Computed values

| Crystal | Method | Remark | Result |
|---|---|---|---|
| monolayer CaI<sub>2</sub> stacked on monolayer PtSTe | r2SCAN+rVV10 with HSE06 band edges | - | ΔE<sub>c</sub> (CaI<sub>2</sub> relative to PtSTe) 1.27 eV |
| film of cubic TiN(100) on chalcopyrite AgGaTe<sub>2</sub>(110) | r2SCAN+rVV10 | this method failed a lab check: work of separation | ideal work of separation 0.739 J/m^2 |
| P6222 TaGe2(10-11) on C2/c Nb2O5(100) | r2SCAN+rVV10 | this method failed a lab check: work of separation | ideal work of separation 1.14 J/m^2 |
| film of tetragonal SrGa<sub>4</sub>(101) on hexagonal SrP(10-10) | r2SCAN+rVV10 with HSE06 band edges | this method failed a lab check: a barrier's change between two metals on one substrate | n-type Schottky barrier 0.405 eV; p-type Schottky barrier 0.731 eV |